Computed values

- one H sitting in an O vacancy of amorphous In-Sc oxide having In:Sc = 5:1: DD-PBE0 (remark: a learned potential made the glass; not checked against measurements; some of its traps are shallow in r2SCAN, and may ionise in a larger cell; leaves out sites that trap nothing; at some sites another trap is over 1 eV lower) standard deviation over sites of the transition level (+1/-1) 0.35 eV, standard deviation over sites of the transition level (+1/-1, after any downhill hop at each charge) 0.10 eV
- single hydrogen atom at an oxygen vacancy site in amorphous In-Ga-Zn oxide, cation ratio In:Ga:Zn = 1:1:4: DD-PBE0 (remark: a learned potential made the glass; not checked against measurements; some of its traps are shallow in r2SCAN, and may ionise in a larger cell; at some sites another trap is over 1 eV lower) standard deviation over sites of the transition level (+1/-1, after any downhill hop at each charge) 0.21 eV
- H_i defect in amorphous In-W-Zn oxide, cation ratio In:W:Zn = 3:1:2: HISS (remark: a learned potential made the glass; not checked against measurements; single trapped electrons weren't searched, and may be lower in hybrids) standard deviation over sites of the transition level (+1/-1) 0.26 eV, standard deviation over sites of the transition level (+1/-1, after any downhill hop at each charge) 0.28 eV, standard deviation over sites of the transition level (+1/-1, counting only the hydride at -1) 0.25 eV
- a-Sn-Zn-O (Sn:Zn = 1:2) containing an H_i defect: r2SCAN (remark: a learned potential made the glass; not checked against measurements; the RPA puts such levels lower in energy; some of its traps are shallow in r2SCAN, and may ionise in a larger cell) standard deviation over sites of the transition level (+1/-1) 0.25 eV, standard deviation over sites of the transition level (+1/-1, after any downhill hop at each charge) 0.25 eV, standard deviation over sites of the transition level (+1/-1, counting only the hydride at -1) 0.24 eV
- one H sitting in an O vacancy of amorphous In-Al oxide having In:Al = 2:1: r2SCAN (remark: a learned potential made the glass; not checked against measurements; the RPA puts such levels lower in energy; some of its traps are shallow in r2SCAN, and may ionise in a larger cell; at some sites another trap is over 1 eV lower) standard deviation over sites of the transition level (+1/-1) 0.35 eV, standard deviation over sites of the transition level (+1/-1, after any downhill hop at each charge) 0.34 eV
- O-vacancy defect in a-In-Mg-Zn-O of metal composition In:Mg:Zn = 3:1:2 (atomic): HISS (remark: a learned potential made the glass; not checked against measurements; leaves out sites that trap nothing; some of its traps are shallow in r2SCAN, and may ionise in a larger cell) standard deviation over sites of the transition level (+2/0) 0.32 eV, standard deviation over sites of the transition level (+2/0, after any downhill hop at each charge) 0.18 eV, standard deviation over sites of the transition level (+2/0, with both charges kept at one site) 0.26 eV
- H_i defect in amorphous In-Al-Zn oxide, cation ratio In:Al:Zn = 3:1:2: HISS (remark: a learned potential made the glass; not checked against measurements; some of its traps are shallow in r2SCAN, and may ionise in a larger cell) standard deviation over sites of the transition level (+1/-1) 0.25 eV, standard deviation over sites of the transition level (+1/-1, after any downhill hop at each charge) 0.22 eV
- interstitial H in amorphous Ga-Sn oxide (Ga:Sn = 1:1): HSE06 (relaxed in HSE06) (remark: a learned potential made the glass; not checked against measurements; the RPA puts such levels lower in energy) standard deviation over sites of the transition level (+1/-1, counting only the hydride at -1) 0.23 eV